formula & space group & system & observed & functional & theoretical electronic band gap [eV] \\
\hline
Y$_3$PdAg$_2$ & #123 & (110) surface, film 5.0 angstroms in thickness & - & HSE06 hybrid DFT & 0.00 \\
Ru$_4$AlGe$_5$ & #38 & - & - & DFT-LDA & 0.00 \\
Ba2BiSbO6 & R-3 & - & - & r2SCAN meta-GGA & 2.30 \\
Zr4Al & I4/m & (001) surface, 4.2 Å film & - & r2SCAN meta-GGA & 0.00 \\
HfPt$_6$Ga & #123 & - & - & HSE06 hybrid DFT & 0.00 \\
La2Hf2O5Se2 & I4/mmm & (101) surface, 12.0 Å film & - & HSE06 hybrid DFT & 2.62 \\
Cu$_4$Cd$_2$Si$_2$TeSe$_7$ & #8 & - & - & HSE06 hybrid DFT & 0.00 \\
CsICl$_6$ & #166 & (11-20) surface, film 15.0 angstroms in thickness & - & HSEsol & 3.06 \\
ScZr$_7$ & #71 & - & - & HSE06 hybrid DFT & 0.00 \\
NbV$_3$Rh$_4$In$_2$ & #38 & - & - & OFR2 & 0.00 \\
HfTiNiSi3 & Amm2 & - & - & HSE06 hybrid DFT & 0.00 \\
AcFBrI & #160 & freestanding sheet, 1 layer thick & - & HSEsol & 4.58 \\
Zr$_2$PdPtIn$_4$ & #123 & - & - & HSE06 hybrid DFT & 0.00 \\
MgZn2-type ScRe$_2$ & - & - & band gap = 0 eV (MgZn2 type, a metal, no gap) & DFT-LDA & 0.00 \\
SnS$_2$ & #137 & - & SnS2 (berndtite, P-3m1): band gap = 2.1 eV & HSE06+D3(BJ) & 2.09 \\
V$_2$TiO$_5$ & #63 & (001) surface, film 9.7 angstroms in thickness & - & HISS & 3.13 \\